{"compound": "SrNiF6", "space_group": "R-3", "method": "r2SCAN meta-GGA", "bulk modulus B [GPa]": 29}
{"compound": "rhombohedral CaV2S3", "space_group": "R-3c, No. 167", "method": "r2SCAN meta-GGA", "bulk modulus B [GPa]": 78}
{"compound": "K2MnTe2", "space_group": "Ibam", "method": "r2SCAN+rVV10", "bulk modulus B [GPa]": 21}
{"compound": "cubic Ca4SnBi4", "space_group": "P-43n, No. 218", "method": "r2SCAN meta-GGA", "average volume per atom [Å³/atom]": 34}